Computed values

MgNi$_4$S$_6$ (space group R$\bar{3}$); DFT (r2SCAN); volume 14.7 Å³ per atom
NaLaSn$_2$O$_6$ (space group P4/mmm), at 12 GPa; PET-OMAD-S (machine-learned potential); volume 12.4 Å³ per atom
BaTaO$_3$ (space group Pm$\bar{3}$m); DFT (r2SCAN); volume 13.7 Å³ per atom
Ba$_3$Ti$_2$SnO$_9$ (space group Pmm2), -0.8% [100] uniaxial strain; DFT (PBE); volume 13.8 Å³ per atom
Hf1 Nb1 O6 Pb2 (space group P4/mmm, no. 123); DFT (r2SCAN); volume 13.8 Å³ per atom
VIrSi$_2$ (space group Pmc2$_1$), -2% (001) biaxial strain; PET-MAD-S 1.6 (machine-learned potential); volume 13.2 Å³ per atom
Li$_3$Ni$_4$O$_4$F$_3$ (space group I4/mmm); PBE+U; volume 9.0 Å³ per atom
PdSeS (space group P2$_1$/c); DFT (PBEsol) (remark: doubtful); volume 20.1 Å³ per atom